Simulation summary

r²SCAN run on amorphous phase of In-Ga-Zn-O with 5:1:6 cation stoichiometry, In atom (bonded to 5 O; 3.51 Å from the defect) at interstitial H (charge -1; as a hydroxyl; nearest metals Zn at 2.5 Å, Zn at 2.6 Å, Ga at 2.7 Å, In at 2.7 Å and In at 2.8 Å) (remark: such values missed their lab check, which had only other elements; a learned potential made the glass; it may ionize in a larger cell; metals trap two of the electrons, and in HSE06 such forms are almost never as stable as charge +1; includes a lasting rearrangement of the glass) finished: ¹¹⁵In nuclear quadrupole coupling constant (C_Q) = 221 MHz, η (EFG) = 0.45
optB88-vdW//rev-vdW-DF2 run on RuF5 adsorbed on Ru(0001) precovered with 15.7 Zn per nm², 1.02 nm² cell (remark: the same calculation in rev-vdW-DF2 missed its lab check on clean surfaces; an adsorbed state may be short-lived; it may split as it lands) finished: energy of adsorption (negative = exothermic) = -3.06 eV, change in E_ads with respect to the pristine surface (positive = less strongly bound) = 1.45 eV
LC-ωPBE-D3(BJ)/SMD//B3LYP-D4 run on H2O2-induced Ge–Ge bond oxidation in a GeH2(GeH3)-GeH3 cluster modeling elemental Ge under aqueous conditions, concerted oxidation with 2 additional explicit waters, etchant concentration 1 mol L⁻¹ (remark: this method missed its lab check; ωB97M-V's barriers for Ge and SiGe are far above those from measured etch rates) finished: ΔG‡ at 25 °C (maximum rise in G from the reactants or any prior minimum) = 189.7 kJ mol⁻¹, log10 of the Eyring rate constant per bond (s⁻¹) at 25 °C and 1 M etchant = -20.4
RPBE//r2SCAN+rVV10 run on Si(100) 2×1 with both atoms of every dimer bearing one Br, and F in place of 1.7 Br per nm², reaction Br(surface) + 1/2 F2(g) → F(surface) + 1/2 Br2(g), lateral cell area of 1.18 nm² (remark: r2SCAN+rVV10 missed its lab check on metals) finished: mean differential reaction energy over the range from zero to this coverage = -2.60 eV
PBEsol run on rutile-based superlattice of TiO2 and HfO2 layered parallel to the (100) plane, cation planes alternating 7 then 1, stress-free, P2, ideal parent rutile axes, single domain at 0 K, constant-strain (clamped) (remark: the same calculation in r2SCAN+rVV10 missed its lab check; the rutile cell can't hold a distortion that may lower it; functionals disagree on whether it's polar; the cell is polar, so this may be a frozen ferroelectric's response; undoped rutile TiO2 comes out much too soft) finished: orientationally averaged static dielectric constant = 156, static dielectric constant along the stacking direction = 116, ε_s along a = 116, zero-frequency dielectric constant for E ∥ b = 148, static dielectric constant along c = 203
rev-vdW-DF2 run on the reaction Zr(CH3O)* + H* → Zr* + CH3OH* on Si-terminated ZrSi2(021) (axes c < a < b) (remark: this method puts whole depositions too far uphill) finished: Δ_rE for separately adsorbed species = 1.92 eV
r²SCAN run on amorphous In-Zn oxide (In:Zn = 1:1), O atom (bonded to 2 In and 1 Zn at 1.95 to 2.15 Å), defect-free, quenched sample 5 (remark: such values missed their lab check; a learned potential made the glass) finished: ¹⁷O quadrupole coupling constant (C_Q) = 2.92 MHz, η (EFG) = 0.10
HSE06 on r2SCAN geometries run on amorphous oxide of In and Zn in the atomic ratio 5:1, H atom (neighbours In at 1.83 Å (which has 4 O); nearest O at 2.65 and 2.69 Å) at two interstitial H from a split H2 (charge 0; as one H on metal and a hydroxyl; the metals nearest to either H are In at 1.8 Å, Zn at 2.3 Å, Zn at 2.4 Å, In at 2.8 Å and In at 2.8 Å) (remark: such values missed their lab check, which had only other elements; a learned potential made the glass) finished: nuclear quadrupole coupling constant C_Q of ²H = 0.045 MHz, η (EFG) = 0.10
r2SCAN+rVV10 run on a free-standing (010) film of 2 cation layers cut from polar orthorhombic (Pca21) Hf0.5Zr0.5O2, polar axis c, Hf and Zr in alternate planes, bare (remark: not checked against measurements; it may have no barrier to the lower form; only metastable) finished: surface stress f along the 5.06 Å cell axis (f > 0 for tension) = -3.79 N/m, surface stress τ transverse to the 5.06 Å unit-cell edge (τ > 0 tensile) = -0.11 N/m, magnitude of the shear component of the surface stress along the 5.06 Å axis = 0.09 N/m
PBEsol at r2SCAN's lattice run on GaN (gallium nitride), nearest-neighbor As(N)–B(Ga) pair, charge +4, C1 symmetry, local vibrational mode: the 2nd highest of 5 found about its light atoms (remark: further local modes may be missing) finished: harmonic frequency ω = 970 cm-1
r²SCAN run on Mo (molybdenum) (space group No. 229), interstitial N paired with Ta substituting for Mo, 108-site cell, d_pair = 1.96 Å, 4 host neighbors in common, CN(N–Mo) = 5 finished: shortest N-Mo interatomic distance = 1.91 Å
LDA on r2SCAN+rVV10 geometries run on short-circuited Ru(0001)/Pca2_1-HfO2(111)/Ru(0001) heterostructure, 6 cation planes thick, hcp Ru strained to fit the film, abrupt single-domain model, polarization counted from cubic fluorite, with 1/2 O added for each outermost cation at its top interface, polarized away from the top interface (remark: not checked against measurements; includes any change in the interface's reconstruction) finished: formation energy of the O-rich interface from the stoichiometric one, referenced to O2 at 0 K without correction = -2.79 eV per O added
ωB97M-V/SMD//B3LYP-D4 run on breaking of the In-As bond in a cluster model of InAs, In(OH)2(H2O)-AsH2, on reaction with OH⁻ in the aqueous phase, 2 additional explicit water molecules, 1 M etchant, hydrolysis (remark: this method missed its lab check; the metal has fewer neighbors than in many solids, so may react far more easily than its film; the metal may hold too few waters; ωB97M-V's barriers on metals are below measured ones) finished: ΔG‡ at 25 °C (maximum rise in G from the reactants or any prior minimum) = 111.7 kJ mol⁻¹, log10 of the Eyring rate constant per bond (s⁻¹) at 25 °C and 1 M etchant = -6.8
rev-vdW-DF2 run on Rh(EtCp)(CO)2 adsorbed on Rh(111) precovered with 5.7 NH per nm², 1.57 nm² cell finished: q_ads (Bader) = -0.34 e, Δφ on adsorption = -0.01 eV, highest-frequency harmonic mode of the adsorbate = 3145 cm-1
r2SCAN+rVV10 run on amorphous GeS2, one Kr atom, at one cell's lowest site, centred 3.7 Å from the nearest atom of the undisturbed glass, closest contact Kr to S 3.71 Å, at rest (remark: a learned potential made the glass) finished: highest harmonic frequency from the guest-only partial Hessian = 30 cm-1, 2nd largest harmonic wavenumber of the guest species with the host immobilized = 30 cm-1, ω_harm of the guest (3rd highest mode, fixed host) = 20 cm-1
RPBE on rescaled r2SCAN geometries run on IrSi (iridium monosilicide) (space group No. 62), freestanding (001) thin film (t = 1.26 nm), 16 atomic planes, Si termination top and bottom, bulk-truncated d_12(Si–Ir) = 0.89 Å, 300 K, I ∥ [100] (remark: not checked against measurements) finished: ballistic-limit G/W (chemical potential shift Δμ = -0.2 eV) = 3.87 G₀/nm, ballistic-limit G/W (chemical potential shift Δμ = -0.1 eV) = 3.42 G₀/nm, ballistic-limit G/W (chemical potential shift Δμ = +0.1 eV) = 3.46 G₀/nm, ballistic-limit G/W (chemical potential shift Δμ = +0.2 eV) = 3.42 G₀/nm